{"formula": "free-standing (011̄2)-cut membrane of corundum-structured Ga₂O₃ (R3̄c) comprising 4 cationic layers", "case": "indexed on a 5.0 × 5.0 × 13.4 Å cell, bare", "xc": "LDA on r2SCAN+rVV10 geometries", "remark": "not checked against measurements", "specific surface energy (mean of both faces) [J/m^2]": 1.6, "energy relative to the bulk β (C2/m) phase [meV per cation]": 641.1, "energy of the crystal that it was cut from relative to the bulk β (C2/m) phase [meV per cation]": -6.1, "size of the vacuum-level shift from one face to the other [eV]": 0.00}